First-principles data

formula; space group; case; method; remark; result; measured
S6TaZr2; -; neutral point defect V_{Zr} in a sheet, 27-atom cell, from the pure elements; mBEEF; doubtful: it includes the strain energy of another functional's geometry; defect formation enthalpy ΔH_f 6.15 eV; -
hexagonal CuGa2Mg6; #189; neutral point defect V_{Ga}, 27-atom cell; DFT-r2SCAN; -; D(E) averaged from about 0.4 eV below to about 0.4 eV above E_F 0.332 states/eV per atom; -
wurtzite MgSe; -; -; HSE06+SOC; -; "computed widest gap in the density of states around E_F 3.537 eV; computed HOMO-LUMO energy gap ΔE_HL 3.537 eV"; MgSe (zincblende, F-43m): band gap = 4.0 eV
SrLaAgIn; F-43m; (110) surface, 11.0 Å film; r2SCAN+SOC; doubtful: it includes the strain energy of another functional's geometry; surface energy γ 0.66 J/m^2; -